an isolated pair of neutral S and Sb atoms, lowest electronic state found, classical scattering by the repulsive part of the potential, S striking Sb at rest, by laboratory energy by scalar-relativistic r²SCAN (remark: not checked against measurements) => Sn at 126 eV 180 eV Å², Sn at 379 eV 320 eV Å², Sn at 1263 eV 554 eV Å², Sn at 3790 eV 798 eV Å²
an isolated pair of neutral Ti and Se atoms, lowest electronic state found, classical scattering by the repulsive part of the potential, Se striking Ti at rest, by laboratory energy by scalar-relativistic r²SCAN (remark: not checked against measurements) => Sn at 265 eV 484 eV Å², Sn at 795 eV 882 eV Å², Sn at 2650 eV 1460 eV Å², Sn at 7949 eV 2190 eV Å²
isolated Rh⁰–Pd⁰ atom pair, lowest electronic state found, classical scattering by the repulsive part of the potential, Rh striking Pd at rest, by laboratory energy by scalar-relativistic r²SCAN (remark: not checked against measurements) => Sn at 197 eV 466 eV Å², Sn at 590 eV 914 eV Å², Sn at 1967 eV 1790 eV Å², Sn at 5901 eV 2960 eV Å²
isolated Ta⁰–Bi⁰ atom pair, lowest electronic state found, classical scattering by the repulsive part of the potential, Ta striking Bi at rest, by laboratory energy by scalar-relativistic r²SCAN (remark: not checked against measurements) => Sn at 187 eV 564 eV Å², Sn at 560 eV 1100 eV Å², Sn at 1866 eV 2140 eV Å², Sn at 5598 eV 3730 eV Å²
an isolated pair of neutral Be and Au atoms, lowest electronic state found, classical scattering by the repulsive part of the potential, Be striking Au at rest, by laboratory energy by scalar-relativistic r²SCAN (remark: not checked against measurements) => Sn at 105 eV 21.9 eV Å², Sn at 314 eV 37.2 eV Å², Sn at 1046 eV 57.5 eV Å², Sn at 3137 eV 76.2 eV Å²
an isolated pair of neutral Cu and Se atoms, lowest electronic state found, classical scattering by the repulsive part of the potential, Cu striking Se at rest, by laboratory energy by scalar-relativistic r²SCAN (remark: not checked against measurements) => Sn at 180 eV 321 eV Å², Sn at 541 eV 620 eV Å², Sn at 1805 eV 1160 eV Å², Sn at 5414 eV 1770 eV Å²
an isolated pair of neutral Ti and Kr atoms, lowest electronic state found, classical scattering by the repulsive part of the potential, Kr striking Ti at rest, by laboratory energy by scalar-relativistic r²SCAN (remark: not checked against measurements) => Sn at 275 eV 537 eV Å², Sn at 825 eV 952 eV Å², Sn at 2751 eV 1580 eV Å², Sn at 8252 eV 2310 eV Å²
isolated Mg⁰–Sr⁰ atom pair, lowest electronic state found, classical scattering by the repulsive part of the potential, Sr striking Mg at rest, by laboratory energy by scalar-relativistic r²SCAN (remark: not checked against measurements) => Sn at 461 eV 595 eV Å², Sn at 1382 eV 952 eV Å², Sn at 4605 eV 1540 eV Å², Sn at 13815 eV 2110 eV Å²
isolated C⁰–Cr⁰ atom pair, lowest electronic state found, classical scattering by the repulsive part of the potential, Cr striking C at rest, by laboratory energy by scalar-relativistic r²SCAN (remark: not checked against measurements) => Sn at 533 eV 298 eV Å², Sn at 1599 eV 524 eV Å², Sn at 5329 eV 785 eV Å², Sn at 15987 eV 947 eV Å²
isolated Sr⁰–Ir⁰ atom pair, lowest electronic state found, classical scattering by the repulsive part of the potential, Ir striking Sr at rest, by laboratory energy by scalar-relativistic r²SCAN (remark: not checked against measurements) => Sn at 319 eV 671 eV Å², Sn at 958 eV 1350 eV Å², Sn at 3194 eV 2620 eV Å², Sn at 9581 eV 4340 eV Å²
isolated P⁰–S⁰ atom pair, lowest electronic state found, classical scattering by the repulsive part of the potential, S striking P at rest, by laboratory energy by scalar-relativistic r²SCAN (remark: not checked against measurements) => Sn at 204 eV 318 eV Å², Sn at 611 eV 513 eV Å², Sn at 2035 eV 762 eV Å², Sn at 6105 eV 953 eV Å²
an isolated pair of neutral N and Ge atoms, lowest electronic state found, classical scattering by the repulsive part of the potential, Ge striking N at rest, by laboratory energy by scalar-relativistic r²SCAN (remark: not checked against measurements) => Sn at 619 eV 387 eV Å², Sn at 1856 eV 650 eV Å², Sn at 6185 eV 1020 eV Å², Sn at 18556 eV 1340 eV Å²
isolated Sc⁰–Co⁰ atom pair, lowest electronic state found, classical scattering by the repulsive part of the potential, Co striking Sc at rest, by laboratory energy by scalar-relativistic r²SCAN (remark: not checked against measurements) => Sn at 231 eV 323 eV Å², Sn at 693 eV 608 eV Å², Sn at 2311 eV 1120 eV Å², Sn at 6933 eV 1690 eV Å²
isolated H⁰–Mg⁰ atom pair, lowest electronic state found, classical scattering by the repulsive part of the potential, Mg striking H at rest, by laboratory energy by scalar-relativistic r²SCAN (remark: not checked against measurements) => Sn at 2511 eV 108 eV Å², Sn at 7534 eV 118 eV Å², Sn at 25112 eV 111 eV Å²
isolated Li⁰–Hg⁰ atom pair, lowest electronic state found, classical scattering by the repulsive part of the potential, Hg striking Li at rest, by laboratory energy by scalar-relativistic r²SCAN (remark: not checked against measurements) => Sn at 2990 eV 453 eV Å², Sn at 8971 eV 719 eV Å², Sn at 29904 eV 1070 eV Å², Sn at 89711 eV 1360 eV Å²
isolated Ge⁰–Hf⁰ atom pair, lowest electronic state found, classical scattering by the repulsive part of the potential, Hf striking Ge at rest, by laboratory energy by scalar-relativistic r²SCAN (remark: not checked against measurements) => Sn at 346 eV 646 eV Å², Sn at 1037 eV 1240 eV Å², Sn at 3458 eV 2340 eV Å², Sn at 10373 eV 3950 eV Å²
an isolated pair of neutral S and Tl atoms, lowest electronic state found, classical scattering by the repulsive part of the potential, Tl striking S at rest, by laboratory energy by scalar-relativistic r²SCAN (remark: not checked against measurements) => Sn at 737 eV 750 eV Å², Sn at 2212 eV 1400 eV Å², Sn at 7375 eV 2530 eV Å², Sn at 22125 eV 3860 eV Å²
isolated Te⁰–Lu⁰ atom pair, lowest electronic state found, classical scattering by the repulsive part of the potential, Lu striking Te at rest, by laboratory energy by scalar-relativistic r²SCAN (remark: not checked against measurements) => Sn at 237 eV 656 eV Å², Sn at 711 eV 1250 eV Å², Sn at 2371 eV 2370 eV Å², Sn at 7114 eV 4000 eV Å²
isolated Mg⁰–P⁰ atom pair, lowest electronic state found, classical scattering by the repulsive part of the potential, P striking Mg at rest, by laboratory energy by scalar-relativistic r²SCAN (remark: not checked against measurements) => Sn at 227 eV 292 eV Å², Sn at 682 eV 470 eV Å², Sn at 2274 eV 714 eV Å², Sn at 6823 eV 842 eV Å²
isolated Al⁰–Cl⁰ atom pair, lowest electronic state found, classical scattering by the repulsive part of the potential, Cl striking Al at rest, by laboratory energy by scalar-relativistic r²SCAN (remark: not checked against measurements) => Sn at 231 eV 344 eV Å², Sn at 694 eV 538 eV Å², Sn at 2314 eV 814 eV Å², Sn at 6942 eV 998 eV Å²
isolated Cd⁰–Te⁰ atom pair, lowest electronic state found, classical scattering by the repulsive part of the potential, Te striking Cd at rest, by laboratory energy by scalar-relativistic r²SCAN (remark: not checked against measurements) => Sn at 214 eV 577 eV Å², Sn at 641 eV 1140 eV Å², Sn at 2135 eV 2170 eV Å², Sn at 6405 eV 3530 eV Å²
isolated Mn⁰–Ba⁰ atom pair, lowest electronic state found, classical scattering by the repulsive part of the potential, Ba striking Mn at rest, by laboratory energy by scalar-relativistic r²SCAN (remark: not checked against measurements) => Sn at 350 eV 614 eV Å², Sn at 1050 eV 1170 eV Å², Sn at 3500 eV 2150 eV Å², Sn at 10499 eV 3400 eV Å²
an isolated pair of neutral Sc and Xe atoms, lowest electronic state found, classical scattering by the repulsive part of the potential, Xe striking Sc at rest, by laboratory energy by scalar-relativistic r²SCAN (remark: not checked against measurements) => Sn at 392 eV 763 eV Å², Sn at 1176 eV 1340 eV Å², Sn at 3920 eV 2220 eV Å², Sn at 11761 eV 3350 eV Å²
isolated As⁰–W⁰ atom pair, lowest electronic state found, classical scattering by the repulsive part of the potential, As striking W at rest, by laboratory energy by scalar-relativistic r²SCAN (remark: not checked against measurements) => Sn at 141 eV 273 eV Å², Sn at 422 eV 522 eV Å², Sn at 1408 eV 981 eV Å², Sn at 4223 eV 1660 eV Å²
isolated He⁰–Ne⁰ atom pair, lowest electronic state found, classical scattering by the repulsive part of the potential, Ne striking He at rest, by laboratory energy by scalar-relativistic r²SCAN (remark: this method missed its lab check on noble gases' repulsion below 80 eV) => Sn at 604 eV 134 eV Å², Sn at 1812 eV 156 eV Å², Sn at 6042 eV 169 eV Å², Sn at 18125 eV 139 eV Å²
isolated Na⁰–Ca⁰ atom pair, lowest electronic state found, classical scattering by the repulsive part of the potential, Ca striking Na at rest, by laboratory energy by scalar-relativistic r²SCAN (remark: not checked against measurements) => Sn at 274 eV 375 eV Å², Sn at 823 eV 570 eV Å², Sn at 2743 eV 874 eV Å², Sn at 8230 eV 1090 eV Å²
an isolated pair of neutral Rb and Ta atoms, lowest electronic state found, classical scattering by the repulsive part of the potential, Ta striking Rb at rest, by laboratory energy by scalar-relativistic r²SCAN (remark: not checked against measurements) => Sn at 312 eV 696 eV Å², Sn at 935 eV 1320 eV Å², Sn at 3117 eV 2460 eV Å², Sn at 9351 eV 4080 eV Å²
isolated Cd⁰–Au⁰ atom pair, lowest electronic state found, classical scattering by the repulsive part of the potential, Cd striking Au at rest, by laboratory energy by scalar-relativistic r²SCAN (remark: not checked against measurements) => Sn at 157 eV 415 eV Å², Sn at 471 eV 814 eV Å², Sn at 1571 eV 1560 eV Å², Sn at 4712 eV 2640 eV Å²
isolated C⁰–Re⁰ atom pair, lowest electronic state found, classical scattering by the repulsive part of the potential, C striking Re at rest, by laboratory energy by scalar-relativistic r²SCAN (remark: not checked against measurements) => Sn at 106 eV 31.2 eV Å², Sn at 319 eV 57.6 eV Å², Sn at 1065 eV 96.2 eV Å², Sn at 3194 eV 135 eV Å²
isolated Be⁰–S⁰ atom pair, lowest electronic state found, classical scattering by the repulsive part of the potential, Be striking S at rest, by laboratory energy by scalar-relativistic r²SCAN (remark: not checked against measurements) => Sn at 128 eV 73.4 eV Å², Sn at 384 eV 104 eV Å², Sn at 1281 eV 137 eV Å², Sn at 3843 eV 136 eV Å²
isolated Zn⁰–I⁰ atom pair, lowest electronic state found, classical scattering by the repulsive part of the potential, I striking Zn at rest, by laboratory energy by scalar-relativistic r²SCAN (remark: not checked against measurements) => Sn at 294 eV 594 eV Å², Sn at 882 eV 1140 eV Å², Sn at 2941 eV 2130 eV Å², Sn at 8823 eV 3360 eV Å²
an isolated pair of neutral Ne and Cl atoms, lowest electronic state found, classical scattering by the repulsive part of the potential, Cl striking Ne at rest, by laboratory energy by scalar-relativistic r²SCAN (remark: not checked against measurements) => Sn at 276 eV 294 eV Å², Sn at 827 eV 502 eV Å², Sn at 2757 eV 766 eV Å², Sn at 8270 eV 910 eV Å²